According to EAM (force field), Zr4TaAl (space group Amm2) (remark: doubtful: the cell and its end members may not have kept one structure) has a mixing energy relative to Ta$_{5}$Al and Zr$_{5}$Al in the Cmmm structure of -13.57 meV atom⁻¹.
At the PET-MAD-S 1.6 (machine-learned potential) level, Zr$_{2}$Ta$_{3}$Al (space group Cmmm) (remark: doubtful: the cell and its end members may not have kept one structure) shows a mixing energy relative to Ta$_{5}$Al and Zr$_{5}$Al in the Cmmm structure of 89.86 meV atom⁻¹.